DFT results

Cd4Te3Se (space group #25); HSE; calculated smallest direct gap: 1.39 eV; calculated band gap including spin-orbit coupling: 1.15 eV